Q: What does HSE06 hybrid DFT give for BaCuCrAs₂ (100) (I-4m2, no. 119) (4.1 Å thick layer)?
A: The magnetization M is 0.6 μB per atom.

Task: estimate the r2SCAN meta-GGA result for Mn₂Zr₂CGe₂ (I4/mmm, no. 139).
Answer: magnetization M 0.9 μB per atom

Q: What does HSE06 hybrid DFT give for BaCoF₆ (R-3m, no. 166)?
A: The magnetization M is 0.6 μB per atom.

Q: What does PBEsol+SOC give for K₂PuCl₆ (C2/m, no. 12)?
A: The magnetization M is 0.4 μB per atom.

Task: estimate the DFT (PBEsol) result for SmB₂C₂ (P4/mbm, no. 127).
Answer: magnetization M 1.1 μB per atom

Task: estimate the BLYP result for FePd3Ni2 (P2/m).
Answer: magnetization M 0.9 μB per atom

Task: estimate the r2SCAN meta-GGA result for TaNbMoMn (110) (F-43m, no. 216) (11.0 Å thick layer).
Answer: magnetization M 0.4 μB per atom

Task: estimate the DFT (PBEsol) result for a (0001)-cut slab of Ir₄Co (parent-cubic {111} orientation, with a thickness of about 11 Å).
Answer: magnetization M 0.3 μB per atom

Task: estimate the DFT (PBEsol) result for MnBiSe₂Br (Pnma, no. 62) (remark: not the ground state).
Answer: magnetization M 1.0 μB per atom

Q: What does r2SCAN meta-GGA give for Pd3NiZn2 (Cmmm)?
A: The magnetization M is 0.1 μB per atom.

Task: estimate the DFT (PBEsol) result for AgMnO₂ (C2/m, no. 12) (remark: not the ground state).
Answer: magnetization M 1.0 μB per atom

Task: estimate the rev-vdW-DF2 result for CrTe₃Se₈ (P-3m1, no. 164).
Answer: magnetization M 0.2 μB per atom